First-principles data

crystal, space group, case, method, remark, net magnetic moment [μB per atom]
Co3Rh, P-6m2, -, DFT-LDA, -, 1.29
CoMnNi6, P4/mmm, (001)-plane biaxial strain: -0.8%, optB88-vdW, -, 1.08
BaMn2Sb2, I4/mmm, uniaxial [110] strain of +2.4%, GGA-PBE, not the ground state, 1.43
FeLa2O6Ti, P4/mmm, -, GGA-PBEsol, doubtful, 0.16